DFT results

1. Eu2PBr (R-3m, #166), (10-10) facet, 3.6 Å slab: PBEsol calculated band-gap energy 0.00 eV